- bare Ta(110) surface, C atom (in CH3; bonded to 3 H, and to 3 Ta of the surface; one of 2 alike) of the adsorbed product of the step AlMe2* → AlMe* + Me* (earlier: AlMe3 monomer dissociates at its bond to Me), at a coverage of 0.81/nm²: r²SCAN ΔSCF on r²SCAN+rVV10 geometries (remark: not checked against measurements; the product may have lower forms) core-level C 1s binding-energy shift (relative to C bonded to 3 H and Al in gaseous AlMe3, after adding the adsorbate-free surface's work function) -0.50 eV, initial-state part of the C 1s shift (relative to C bonded to 3 H and Al in gaseous AlMe3, after adding the adsorbate-free surface's work function) 2.73 eV, final-state (screening) part of the C 1s shift (relative to C bonded to 3 H and Al in gaseous AlMe3, after adding the adsorbate-free surface's work function) -3.23 eV
- p(2×2) asymmetric-dimer reconstruction of clean Si(100), C atom (bonded to 3 H and C; one of 2 alike) of intact adsorbed iPrOH, at a coverage of 0.85/nm²: HSE06 ΔSCF on r²SCAN+rVV10 geometries (remark: not checked against measurements) core-level C 1s binding-energy shift (relative to C bonded to 3 H and C in gaseous iPrOH, a mean over 2 such atoms) -0.12 eV